DFT results

Crystal  Symmetry  System  Method  Distance from the Hf atom to its nearest neighbour, P (charge +1) [Å]  Displacement of the Hf atom from the lattice site (charge +1) [Å]  Distance from the Hf atom to its nearest neighbour, P (charge 0) [Å]  Displacement of the Hf atom from the lattice site (charge 0) [Å]
ordered In0.25Al0.75P  P-43m, No. 215  Hf-for-In substitution (HfIn), ordered alloy  r2SCAN meta-GGA  2.51  0.01  2.51  0.01